Computed values

With r2SCAN+rVV10, we obtain for O-precovered W(110) (θ_O = 0.5 ML, 2×1, threefold hollows) after Cl adsorption to a coverage of 14.2 nm⁻² (surface unit cell of 1.13 nm²) (remark: a rebuilt layer, which a real surface needn't reach; from a provisional projection) a mean ICOHP of the intact back bonds to O, W before the modification (lifted surface W bonded to 4 Cl of the added atoms) of -2.79 eV and a mean ICOHP of the intact back bonds to O, W after the modification (lifted surface W bonded to 4 Cl of the added atoms) of -2.30 eV.